MgPbSSe (P-6m2), +0.8% biaxial strain in the (0001) plane by DFT-PBEsol -> a-axis lattice constant 3.950 Å, c 13.76 Å, density 6.117 g/cm3, mean nearest-neighbor separation 2.808 Å, min. Se–1NN distance 2.731 Å, maximum first-shell Se–neighbour separation r_max 3.050 Å
monoclinic Ge₂SSeTe₂ (P2, No. 3), on the lattice of Sn2SSeTe2 by DFT-r2SCAN -> median photon energy hν for optical transitions 2.062 eV
orthorhombic As₄N₆O (Pnnm, No. 58) by B1WC -> theoretical minimum direct band gap 3.997 eV
hexagonal cesium rubidium potassium phosphide Cs₄RbKP₂ (P6̄m2, No. 187) by DFT-HSE06 -> theoretical bandgap energy 0.59 eV
orthorhombic Pt-Au-Cu compound PtAu₄Cu₃ (Pmmm, No. 47) by DFT-PBEsol -> density of states within about 0.2 eV of the Fermi energy 0.330 states/eV per atom
tetragonal silver calcium aluminum telluride AgCa₂AlTe₄ (I4̄2m, No. 121) by r2SCAN+rVV10 -> effective mass of electrons 0.22 mₑ
rhombohedral strontium tin fluoride SrSnF₆ (R3̄m, No. 166) by DFT-PBEsol -> frequency of the lowest Γ-point optical mode (negative values denote imaginary frequencies) -57.67 1/cm
perovskite bismuth indate (Pna2₁, No. 33), +0.8% uniaxial strain along [010] by DFT-PBEsol (remark: doubtful) -> reciprocal of the direction-averaged inverse hole effective mass 2.707 mₑ
orthorhombic Ti-W compound Ti₇W₅ (Cmmm, No. 65), -1.5% biaxial strain in the (001) plane by PET-MAD-S 1.6 (machine-learned potential) -> energy relative to the unstrained structure 3.915 meV/atom, average in-plane stress (tensile positive) -2.602 GPa
tetragonal Ti-Ni-In compound TiNi₄In₃ (I4/mmm, No. 139), on the lattice of TiRh4In3 by r2SCAN-L -> density of states within about 0.2 eV of the Fermi energy 0.591 states/eV per atom
trigonal InSSbSe₂ (P3m1, No. 156) by optB88-vdW (remark: doubtful: it includes the strain energy of another functional's geometry) -> heat of formation -0.47 eV/atom
tetragonal strontium lead tungsten sulfide SrPbW₂S₈ (I4̄, No. 82) by PBE0 -> theoretical minimum direct band gap 2.649 eV
orthorhombic C₈O₄Te₂ (Pnnm, No. 58) by r2SCAN+D3(BJ) -> frequency of the lowest Γ-point optical mode (negative values denote imaginary frequencies) 20.46 1/cm
orthorhombic Ta-Nb-Fe compound Ta₃Nb₂Fe (Cmmm, No. 65), spins alternating (110) planes by DFT-HSE06 -> density of states within about 0.4 eV of the Fermi energy 0.883 states/eV per atom, largest on-site spin moment 2.863 μB
tetragonal thulium manganese germanide TmMn₂Ge₂ (I4/mmm, No. 139), +1.5% biaxial strain in the (110) plane by PBEsol+DMFT -> largest local d moment surviving at long times in the paramagnet 2.310 μB, largest instantaneous d-shell magnetic moment 2.844 μB
Nb4Mo3Ru (Pmmm) by AM05 -> density of states within about 0.2 eV of the Fermi energy 0.591 states/eV per atom
cubic Cd₃MgPo₄ (P4̄3m, No. 215) by DFT-HSE06 -> density 6.521 g/cm3, mean nearest-neighbor separation 2.900 Å, a-axis lattice constant 6.731 Å, Cd-site bond length averaged over the 4 nearest neighbours 2.924 Å
rhombohedral cesium rubidium mercury antimonide Cs₂Rb₂HgSb₂ (R3̄m, No. 166), +2% biaxial strain in the (0001) plane by DFT-HSE06 -> ε⊥ (normal to the (0001) plane) -0.841 %
tetragonal Sc-Hf-In compound Sc₂HfIn (P4/mmm, No. 123) by MS0 -> heat of formation -0.28 eV/atom
Rb3CrO8 (I-42m) by DFT-r2SCAN (remark: doubtful) -> reciprocal of the direction-averaged inverse hole effective mass 4.921 mₑ
Y2OsPt3Si4 (P-4m2), +1.2% biaxial strain in the (001) plane by DFT-HSE06 -> density of states within about 0.2 eV of the Fermi energy 0.238 states/eV per atom, energy relative to the unstrained structure 4.368 meV/atom, average in-plane stress (tensile positive) 3.390 GPa
PtC (R-3m) by r2SCAN+rVV10 -> heat of formation 1.11 eV/atom
Cs2H2SSe (P-1), at 1.5 GPa by AM05 -> theoretical bandgap energy 2.81 eV
hexagonal Nb-Ni compound NbNi₂ (P6₃/mmc, No. 194) by DFT-r2SCAN -> heat of formation -0.18 eV/atom
tetragonal Nb-W-Al compound Nb₂WAl (P4/mmm, No. 123) by DFT-r2SCAN -> second-order elastic constant C13 144.1 GPa, second-order elastic constant C33 273.4 GPa, second-order elastic constant C44 95.38 GPa, VRH Poisson's ratio 0.315, polycrystalline longitudinal sound velocity 5.527 km/s, S-wave velocity of the polycrystalline material 2.870 km/s
trigonal Al₃F₄InS₄ (P3m1, No. 156) by r2SCAN+D3(BJ) -> effective mass of electrons 0.35 mₑ
AgAu5Sn4Sb4 (P-1) by DFT-r2SCAN -> a-axis lattice constant 6.829 Å, b lattice parameter 6.838 Å, c 8.512 Å, density 9.941 g/cm3, mean nearest-neighbor separation 2.760 Å, min. Sb–1NN distance 2.714 Å
orthorhombic CN₂Nb₂W₂ (Imm2, No. 44), on the lattice of Nb2Cr2CN2 by DFT-PBEsol -> density of states within about 0.2 eV of the Fermi energy 0.320 states/eV per atom
rhombohedral C₂Nb₂SiTa₂ (R3m, No. 160), R3m order with 14% unlike pairs by DFT-r2SCAN -> volume 14.0 Å³ per atom
tetragonal Ta-Fe-Zn compound Ta₄FeZn (P4/mmm, No. 123) by MACE-MPA-0 (machine-learned potential) (remark: without LO-TO splitting) -> highest-frequency Γ mode without LO–TO splitting 169 1/cm
orthorhombic strontium copper oxide SrCu₃O₄ (Cmmm, No. 65) by DFT-PBEsol -> volume 13.1 Å³ per atom
NiSbO2 (C2221), spins ferromagnetic by DFT-HSE06 -> theoretical bandgap energy 0.00 eV